chlorinated monoclinic HfO2(-111), with 2.3 terminal Cl and 6.9 bridging Cl per nm², reaction Ru(tmm)(CO)3 → Ru(tmm)(CO)2* + CO (Ru(tmm)(CO)3 = tricarbonyl(trimethylenemethane)ruthenium), 1.31 nm² cell
functional: r2SCAN+rVV10
remark: includes the strain of a crowded layer
length of the new Ru-Cl bond in the product: 2.54 Å

TiN(111), with a full layer of O in the places of the next N, and H on one O in three, reaction Ru(C6H6)(chd) → C12H13Ru* + H* (by C-H scission; Ru(C6H6)(chd) = (benzene)(1,3-cyclohexadiene)ruthenium), 0.93 nm² cell
functional: r2SCAN+rVV10
remark: not checked against measurements; other bonds change too
energy of the adsorbed products relative to the separated reactants: 1.11 eV

tungsten (110) surface with an ordered (2×1) oxygen adlayer in three-fold hollows at half-monolayer coverage, bis(ethylcyclopentadienyl)ruthenium adsorbed on a full inhibitor layer of butanethiol (bound by BuSH → C4H9S* + ½ H2; 5.3 per nm²), less one molecule per cell,, 1.70 nm² surface unit cell
functional: optB88-vdW//r2SCAN+rVV10
remark: not checked against measurements; the reference layer relaxed to a lower form
molecular E_ads, negative for exothermic adsorption: -0.92 eV

amorphous TiO2 with 4.1 OH per nm², carrying the product of O-H* + Ru(acac)3 → O-Ru(acac)2* + Hacac, reaction Ru(acac)2* + H2 → RuH(acac)* + Hacac, 1.46 nm² surface unit cell
functional: r2SCAN+rVV10
remark: not checked against measurements; one patch of a glass that a learned potential made; the precursor's own reaction is doubtful
energy of the adsorbed products relative to the separated reactants: 0.85 eV
reaction energy from the separated reactants to the separated products: 1.34 eV
energy required to desorb the gaseous product: 0.49 eV

bare Mo(110) surface, MoO2Cl2 adsorbed on a full inhibitor layer of 1-octanethiol (bound by OctSH → C8H17S* + ½ H2; 5.9 per nm²), 1.54 nm² surface unit cell
functional: transition-state theory on r2SCAN+rVV10
remark: not checked against measurements; it binds more strongly between the inhibitors; the adsorbed precursor has a lower state, perhaps behind a barrier; with estimated vibrations
log₁₀ of the Arrhenius prefactor for desorption of the intact molecule, in s⁻¹, at 400 °C: 16.4

bare amorphous Al2O3, reaction HfCl4 → HfCl3* + Cl* at a full inhibitor layer of aniline (bound by aniline → C6H6N* + H*; 2.7 per nm²), 1.11 nm² cell, gas at 10 Pa
functional: transition-state theory on ωB97M-V//r2SCAN+rVV10
remark: not checked against measurements; one patch of a glass that a learned potential made; with estimated vibrations
log10(k/s⁻¹) from the adsorbed state at 250 °C: -3.0

bare Cu(100) surface, reaction Ru(EtCp)2 → C14H17Ru* + H* (by C-H scission; Ru(EtCp)2 = bis(ethylcyclopentadienyl)ruthenium) at a full inhibitor layer of (dimethylamino)trimethylsilane (bound by SiMe3(NMe2) → SiC5H14N* + ½ H2; 2.0 per nm²), less one molecule per cell,, 1.01 nm² surface unit cell
functional: r2SCAN+rVV10
remark: not checked against measurements; crowded by its periodic images
activation barrier from the adsorbed state: 1.14 eV

amorphous SiO2 film surface with an areal OH density of 4.1/nm², H2O adsorbed on a full inhibitor layer of CF3COOH (bound by CF3COOH + OH* → C2O2F3* + H2O; 3.4 per nm²), 1.45 nm² surface unit cell
functional: optB88-vdW//r2SCAN+rVV10
remark: r2SCAN+rVV10 missed its lab check on layers' densities and losses; one patch of a glass that a learned potential made; the slab has a lower form
molecular E_ads, negative for exothermic adsorption: -0.59 eV